| Formula | Theory | Remark | Result |
|---|---|---|---|
| ligand redistribution InCl₃(g) + SiH₂Cl₂(g) → InHCl₂(g) + SiHCl₃(g) | r²SCAN-D4//ωB97X-D3(BJ) | not checked against measurements | singlet TS enthalpy relative to isolated reactants (T = 298 K) 57.7 kJ mol⁻¹ |
| gas-phase reaction S(OEt)2 → S(OH)(OEt) + C2H4 | ωB97M(2)//ωB97M-V | not checked against measurements | H_TS − H_reactants at 298 K, single step 245.5 kJ mol⁻¹ |